Computed values

crystal & symmetry & system & theory & result \\
\hline
ZrGeSi & No. 22 & - & GGA-PBEsol & formation enthalpy -0.65 eV per atom \\
molybdenum (Mo) & - & (111) film, ≈8 Å thick, Mo → Nb substitution at the outermost Mo sites & vdW-DF2 & vacuum work function 3.42 eV \\
indium gallium antimonide (In$_2$Ga$_3$Sb$_5$) & No. 44 & (100) surface plane, 6.7 Å thick & GGA-PBEsol & electron affinity (EA) 4.56 eV \\
cobalt nickel silicide (CoNiSi$_4$) & No. 166 & (11-20) surface plane, 5.6 Å thick & SevenNet-l3i5 (machine-learned potential) & γ$_{surf}$ 1.49 J m-2 \\
neighborite (sodium magnesium trifluoride) & - & (001) surface plane, 5.4 Å thick & LDA & ionisation energy 8.10 eV \\
cobalt nickel silicide (CoNiSi) & No. 216 & Si$_{Co}$[0] center, supercell of 24 atoms & GGA-PBE & average outward movement of the atoms coordinating the defect site -0.088 Å; largest host-atom relaxation distance 0.088 Å \\
yttrium scandium niobium oxide (YScNb$_2$O$_8$) & No. 3 & - & GGA-PBEsol & formation enthalpy -3.22 eV per atom \\
Al3BN4 & Cmc21 & Fe substituting for Al (site 2 of 2), 1 in 18 & LDA & net spin magnetization integrated over the cell 5.001 μB; maximum local spin moment 3.567 μB \\